| Compound | Symmetry | System | Theory | Remark | Result |
|---|---|---|---|---|---|
| Hf5CN4 | C2/m | (100) facet, 4.6-Å-thick slab | r²SCAN | doubtful | density of states within about 0.2 eV of the Fermi energy 0.401 states/eV per atom |
| ZrPdSn | P63/mmc | - | r²SCAN+D3(BJ) | - | density of states within about 0.2 eV of the Fermi energy 0.652 states/eV per atom |
| Hf2Ge | I4/mcm | (101) facet, 6.1-Å-thick slab | GGA-PBEsol | - | density of states within about 0.2 eV of the Fermi energy 0.949 states/eV per atom |
| BaAg2Ge2 | I4/mmm | (100) surface, 4.6 Å film | optPBE-vdW | - | density of states within about 0.2 eV of the Fermi energy 0.674 states/eV per atom |
| WSnS2Te2 | Cm | two-dimensional structure, 2 monolayers | r²SCAN+rVV10 | - | density of states within about 0.2 eV of the Fermi energy 0.358 states/eV per atom |
| TiMoN2 | P-3m1 | (10-10) facet, 7.4-Å-thick slab | DFT-LDA | - | density of states within about 0.2 eV of the Fermi energy 0.567 states/eV per atom |
| HfNbN2 | Pbcm | (110) surface, 8.0 Å film | r²SCAN | - | density of states within about 0.2 eV of the Fermi energy 0.458 states/eV per atom |
| FeTi2Si2 | P4/mbm | (100) surface, 12.0 Å film | r²SCAN | doubtful | density of states within about 0.2 eV of the Fermi energy 0.583 states/eV per atom; near-EF spin polarization -11.97 %; largest single-site spin moment (m_max) 2.653 μ_B |